First-principles data

Cs2RbKH4 (P4/mmm) | HSE | electron effective mass m* 0.53 mₑ
La2CrCoO6 (R-3) | HSE03 | electron effective mass m* 1.58 mₑ
ordered In0.5Al0.5BP2 (Pmm2) | r²SCAN (remark: doubtful) | electron effective mass m* 0.49 mₑ
Rb4HgP2 (R-3m) | HISS | electron effective mass m* 0.30 mₑ